Computed values

| formula | symmetry | system | functional | result |
|---|---|---|---|---|
| Co1 Cu4 Ni3 | P4mm | magnesium substituting for copper (site 2 of 3), 1/16 substitution | r²SCAN | density of states within about 0.4 eV of the Fermi level 0.640 states/eV per atom; spin polarisation near the Fermi level -52.12 %; net spin moment of the cell 14.36 μB; largest spin moment on one atom 1.993 μB |
| Ge6 Ni7 Ti4 | Im-3m | manganese substituting for nickel (6-fold site), 1/14 substitution | r²SCAN | density of states within about 0.4 eV of the Fermi level 0.782 states/eV per atom |
| Al5 Zn3 | R-3m | - | WC | density of states within about 0.4 eV of the Fermi level 0.361 states/eV per atom |
| Pd5 Se1 Sn1 | P4/mmm | neutral selenium vacancy, 28-site supercell | GGA-PBEsol | density of states within about 0.4 eV of the Fermi level 0.446 states/eV per atom |